compound, space group, case, method, remark, formation energy E_f [eV]
SnPt3S4Se4, "P2/m, no. 10", "neutral sulfur-site vacancy (VS) (site 2 of 2), supercell size: 24 atoms, reference: pure elements", r2SCAN meta-GGA, doubtful: it includes the strain energy of another functional's geometry, 2.12
GeSb2SeTe3, -, "neutral tellurium-site vacancy (VTe) (next to 3 Ge and 3 Sb) in a sheet, supercell size: 28 atoms, reference: pure elements", DFT (PBE), -, 1.40
Ca3Al2Ge2, "Immm, no. 71", "neutral interstitial germanium (Ge(i)), supercell size: 35 atoms, reference: pure elements", r2SCAN meta-GGA, -, 1.14
ordered Ge0.25Si0.75, "Pmm2, no. 25", "neutral silicon-site vacancy (VSi) (site 3 of 3), biaxially strained by +1% in the (100) plane ({110} in cubic notation), cell of 32 atoms, silicon-rich conditions", RPBE, doubtful: it includes the strain energy of another functional's geometry, 2.85
Th2CeO6, "Immm, no. 71", "neutral thorium-site vacancy (VTh), supercell size: 36 atoms, reference: pure elements", r2SCAN meta-GGA, doubtful: it includes the strain energy of another functional's geometry, 19.76
cubic SrTiO3, "Pm-3m, no. 221", "neutral titanium-on-strontium antisite (TiSr), supercell size: 40 atoms, reference: pure elements", DFT-LDA, -, 5.35
In5NAs4, "Cm, no. 8", "neutral arsenic-site vacancy (VAs) (site 4 of 4), supercell size: 30 atoms, reference: pure elements", DFT (PBE), -, 1.91
Ba3ZrTi2O9, "Cmm2, no. 35", "neutral barium-site vacancy (VBa) (site 2 of 2), supercell size: 30 atoms, reference: pure elements", DFT (PBEsol), -, 8.92
HfZrN2, P-3m1, "neutral N vacancy (next to 6 Hf), 32-atom cell, from the pure elements", LAK, doubtful: it includes the strain energy of another functional's geometry, 3.64
RuIr, "R-3m, no. 166", "neutral ruthenium-on-iridium antisite (RuIr), 32-atom simulation cell, Ru-rich chemical potentials", PET-OMat-S (machine-learned potential), -, 0.09
CSi3, "P-4m2, no. 115", "neutral silicon-on-carbon antisite (SiC), 32-atom simulation cell, C-rich chemical potentials", DFT (PBEsol), -, -0.79
ordered Ge0.3Si0.7, "C2, no. 5", "neutral germanium-site vacancy (VGe) (site 2 of 2), 40-atom simulation cell, Ge-rich chemical potentials", MACE-MPA-0 (machine-learned potential), -, 2.56
L12 Ni3Si, -, "neutral nickel-site vacancy (VNi), 32-atom simulation cell, Si-rich chemical potentials", DFT-LDA, doubtful: it includes the strain energy of another functional's geometry, 1.42
MoCrC2, "P6_3/mmc, no. 194", "neutral chromium-site vacancy (VCr), supercell size: 32 atoms, reference: pure elements", r2SCAN+rVV10, doubtful: it includes the strain energy of another functional's geometry, 5.52
HfTiSe4, P-3m1, "neutral Ti vacancy, 24-atom cell, from the pure elements", PET-OMAD-S (machine-learned potential), doubtful: it includes the strain energy of another functional's geometry, 6.04
Ba2TiTaO6, "P4/mmm, no. 123", "neutral oxygen-site vacancy (VO) (next to 1 Ta and 1 Ti), supercell size: 30 atoms, reference: pure elements", DFT (PBEsol), -, 6.49
Nb2AlC MAX phase, "P6_3/mmc, no. 194", "neutral niobium-site vacancy (VNb), supercell size: 32 atoms, reference: pure elements", MS2, doubtful: it includes the strain energy of another functional's geometry, 4.09
Al3PAsSb, "P3m1, no. 156", "neutral aluminum-site vacancy (VAl) (next to 3 As and 1 Sb), supercell size: 24 atoms, reference: pure elements", TPSS, doubtful: it includes the strain energy of another functional's geometry, 2.92
GeBiSbSe4, R3m, "neutral Se vacancy (next to 3 Sb), 28-atom cell, from the pure elements", PET-MAD-S 1.6 (machine-learned potential), doubtful: it includes the strain energy of another functional's geometry, 1.62
chalcopyrite MgSiP2, "I-42d, no. 122", "neutral magnesium-site vacancy (VMg), supercell size: 32 atoms, reference: pure elements", DFT (PBE), -, 3.72
GeSiS2Se2, "C2, no. 5", "neutral germanium-on-silicon antisite (GeSi), supercell size: 30 atoms, reference: pure elements", DFT-LDA, -, 0.81
Hf2CN, R-3m, "neutral C-on-N antisite, 28-atom cell, from the pure elements", r2SCAN meta-GGA, -, 1.63
ZrTiNbN3, "I4mm, no. 107", "neutral niobium-on-titanium antisite (NbTi), (001) biaxial strain ε = -1%, 30-atom cell, relative to the pure elements", DFT (PBE), -, 1.31
Bi3Sb3Se4Te5, "P1, no. 1", "neutral tellurium-on-selenium antisite (TeSe) (next to 1 Bi and 2 Sb), supercell size: 30 atoms, reference: pure elements", PET-OMAD-S+D3(BJ) (machine-learned potential), -, 0.17